PBEsol on HSE06 geometries gives Li substituting for Ga in wurtzite gallium(III) nitride in #186 (charge +1, spin 3/2, about Cs symmetry, nucleus: N with 3 Ga at 1.95 Å and 1 Li at 2.20 Å, with the most spin, mean of 3 alike) (remark: a lower, rearranged state exists; the ground state is unsure) a ¹⁴N Fermi contact hyperfine constant of 4.11 MHz, a ¹⁴N anisotropic hyperfine constant b (A∥ = a + 2b) of 5.80 MHz, a ¹⁴N quadrupole coupling constant e²qQ/h of 0.85 MHz and a local spin population from Voronoi analysis of 0.437 electrons.

r2SCAN-D4/SMD//B3LYP-D4 predicts that the aqueous oxidation of the Si-Si bond of Si(BH3⁻)(SiH3)(OH)-SiH3 (a cluster model of silicon with boron) by HO2⁻ (3 further explicit waters, etchant at 1 mol/L, an alternative to the lowest path found, one-step oxidation) (remark: this method missed its lab check; continuum solvation is poor at so high a charge) has a maximum Gibbs energy rise from the reactants or any minimum to a later transition state at 25 °C of 22.9 kJ mol⁻¹.